Simulation summary

## dissociative electron capture by Te(CF₃) to form Te + CF₃⁻ in the gas phase
B2GP-PLYP-D3(BJ)//ωB97X-D3(BJ) results
remark: not checked against measurements
thermochemical threshold energy at 0 K: 0.41 eV

## gas-phase dissociative electron attachment e⁻ + PH2(SiMe3) → PH2 + SiMe3⁻
PBE0-D3(BJ)//ωB97X-D3(BJ) results
remark: not checked against measurements
thermochemical threshold energy at 0 K: 2.42 eV

## the gas-phase dissociative ionization e⁻ + CHFI2 → CHI2⁺ + F + 2 e⁻
ωB97M-V//ωB97X-D3(BJ) results
thermochemical threshold energy at 0 K: 12.29 eV

## the gas-phase dissociative electron attachment e⁻ + CHI2 → CI2 + H⁻
r2SCAN-D4//ωB97X-D3(BJ) results
remark: not checked against measurements
thermochemical threshold energy at 0 K: 3.21 eV

## electron-induced loss of a singly charged fluorine cation from gas-phase CH₂FBr leaving neutral CH₂Br and 2 free electrons
CCSD(T)//ωB97X-D3(BJ) results
thermochemical threshold energy at 0 K: 21.97 eV

## electron-induced loss of a singly charged hydrogen cation from gas-phase CHF₂Cl leaving neutral CF₂Cl and 2 free electrons
r2SCAN-D4//ωB97X-D3(BJ) results
thermochemical threshold energy at 0 K: 17.66 eV

## electron-induced heterolytic cleavage RhF(OH) → Rh(OH)⁺ + F⁻ in the gas phase
PBE0-D3(BJ)//ωB97X-D3(BJ) results
remark: not checked against measurements; a ground state's spin is unsure
thermochemical threshold energy at 0 K: 9.41 eV

## gas-phase dissociative ionization e⁻ + RhMe(CO)2 → Rh(CO)2⁺ + CH3 + 2 e⁻
CCSD(T)//ωB97X-D3(BJ) results
remark: not checked against measurements; a ground state's spin is unsure
thermochemical threshold energy at 0 K: 10.14 eV

## gas-phase dissociative ionization e⁻ + Ga(OiPr) → Ga⁺ + OiPr + 2 e⁻
CCSD(T)//ωB97X-D3(BJ) results
remark: not checked against measurements
thermochemical threshold energy at 0 K: 10.21 eV

## SiCl⁺ + SH⁻ channel in the electron-impact ion-pair dissociation of gas-phase SiCl(SH)
r2SCAN-D4//ωB97X-D3(BJ) results
remark: not checked against measurements
thermochemical threshold energy at 0 K: 8.88 eV

## the gas-phase ion-pair formation e⁻ + SnCl2(OMe2) → SnCl(OMe2)⁺ + Cl⁻ + e⁻
PBE0-D3(BJ)//ωB97X-D3(BJ) results
remark: not checked against measurements
thermochemical threshold energy at 0 K: 6.63 eV

## gas-phase dissociative electron attachment e⁻ + GaCl2(NHtBu) → GaCl2 + NHtBu⁻
PBE0-D3(BJ)//ωB97X-D3(BJ) results
remark: not checked against measurements
thermochemical threshold energy at 0 K: 2.71 eV

## the gas-phase dissociative electron attachment e⁻ + SnF2Cl → SnFCl + F⁻
ωB97M-V//ωB97X-D3(BJ) results
remark: not checked against measurements
thermochemical threshold energy at 0 K: -0.59 eV

## gas-phase ion-pair formation e⁻ + ZnEt(NCO) → Zn(NCO)⁻ + C2H5⁺ + e⁻
PBE0-D3(BJ)//ωB97X-D3(BJ) results
remark: not checked against measurements
thermochemical threshold energy at 0 K: 8.95 eV

## the gas-phase dissociative ionization e⁻ + MoHCl4 → MoCl4⁺ + H + 2 e⁻
PBE0-D3(BJ)//ωB97X-D3(BJ) results
remark: not checked against measurements
thermochemical threshold energy at 0 K: 10.03 eV

## the gas-phase dissociative ionization e⁻ + Sn(NEtMe)3 → Sn(NEtMe)2 + NEtMe⁺ (rearranged) + 2 e⁻
ωB97M-V//ωB97X-D3(BJ) results
remark: not checked against measurements
thermochemical threshold energy at 0 K: 5.94 eV

## dissociative electron capture by As(NH₂) to form As + NH₂⁻ in the gas phase
r2SCAN-D4//ωB97X-D3(BJ) results
remark: not checked against measurements; a ground state's spin is unsure
thermochemical threshold energy at 0 K: 2.07 eV

## gas-phase dissociative electron attachment e⁻ + SiCl2(NEt2) → SiCl(NEt2)⁻ + Cl
PBE0-D3(BJ)//ωB97X-D3(BJ) results
remark: not checked against measurements
thermochemical threshold energy at 0 K: 2.53 eV

## reaction Mg(CF₃)Cl(g) + e⁻ → Mg(CF₃)⁺(g) + Cl(g) + 2e⁻
ωB97M-V//ωB97X-D3(BJ) results
remark: not checked against measurements
thermochemical threshold energy at 0 K: 12.25 eV

## gas-phase dissociative electron attachment e⁻ + Hdmae → (CH3)2NCHCH2OH⁻ + H, parent molecule: 2-dimethylaminoethanol
PBE0-D3(BJ)//ωB97X-D3(BJ) results
remark: not checked against measurements
thermochemical threshold energy at 0 K: 3.58 eV

## gas-phase negative-ion formation process SF + e⁻ → F + S⁻
CCSD(T)//ωB97X-D3(BJ) results
remark: not checked against measurements
thermochemical threshold energy at 0 K: 1.52 eV

## dissociative electron attachment to gas-phase IrOF₃ yielding F⁻ and IrOF₂
B2GP-PLYP-D3(BJ)//ωB97X-D3(BJ) results
remark: not checked against measurements
thermochemical threshold energy at 0 K: -0.37 eV

## the gas-phase dissociative electron attachment e⁻ + AlEt2 → AlEt + C2H5⁻
PBE0-D3(BJ)//ωB97X-D3(BJ) results
remark: not checked against measurements
thermochemical threshold energy at 0 K: 2.13 eV

## gas-phase DEA channel LaCl₃(PH₃) + e⁻ → LaCl₃⁻ + PH₃
r2SCAN-D4//ωB97X-D3(BJ) results
remark: not checked against measurements
thermochemical threshold energy at 0 K: -0.85 eV

## gas-phase dissociative ionization e⁻ + Ta(NtBu)Br3 → Ta(NtBu)Br2⁺ + Br + 2 e⁻
PBE0-D3(BJ)//ωB97X-D3(BJ) results
remark: not checked against measurements
thermochemical threshold energy at 0 K: 11.75 eV

## gas-phase dissociative ionization e⁻ + SnMeI2 → SnI2⁺ (rearranged) + CH3 + 2 e⁻
r2SCAN-D4//ωB97X-D3(BJ) results
remark: not checked against measurements
thermochemical threshold energy at 0 K: 9.68 eV

## formation of the CF₃CCF₂⁺/F⁻ ion pair (cation rearranged) in electron collisions with free C₃F₆ molecules, parent molecule: hexafluoropropene
CCSD(T)//ωB97X-D3(BJ) results
remark: not checked against measurements
thermochemical threshold energy at 0 K: 9.62 eV

## gas-phase ion-pair formation e⁻ + EtC≡CEt → CH3CHCCCH2CH3⁺ + H⁻ + e⁻, parent molecule: 3-hexyne
ωB97M-V//ωB97X-D3(BJ) results
remark: not checked against measurements
thermochemical threshold energy at 0 K: 10.01 eV

## electron-induced cleavage of a free Te(NH₂)₂ molecule into neutral Te(NH₂), the NH₂⁺ fragment ion and 2 outgoing electrons
ωB97M-V//ωB97X-D3(BJ) results
remark: not checked against measurements
thermochemical threshold energy at 0 K: 13.39 eV

## electron-impact ion-pair formation from gas-phase SnCl₄(NH₃) producing SnCl₄⁻ and NH₃⁺
r2SCAN-D4//ωB97X-D3(BJ) results
remark: not checked against measurements
thermochemical threshold energy at 0 K: 8.00 eV

## gas-phase dissociative ionization e⁻ + MoCl3(NEt2) → MoCl3 + NEt2⁺ (rearranged) + 2 e⁻
B2GP-PLYP-D3(BJ)//ωB97X-D3(BJ) results
remark: not checked against measurements
thermochemical threshold energy at 0 K: 8.24 eV

## gas-phase dissociative ionization e⁻ + AlMe2(NSi2H6) → AlMe(NSi2H6)⁺ (rearranged) + CH3 + 2 e⁻
r2SCAN-D4//ωB97X-D3(BJ) results
remark: not checked against measurements
thermochemical threshold energy at 0 K: 9.50 eV